Simulation summary

W substituted on the Sc site at the Al3Sc (L1₂) Σ3 (112)[1-10] symmetric tilt boundary, segregant areal density 0.61 nm^-2 by r2SCAN (remark: not checked against measurements) → most-stable-site segregation energy, bulk Al3Sc same-site reference, negative when bound -1.23 eV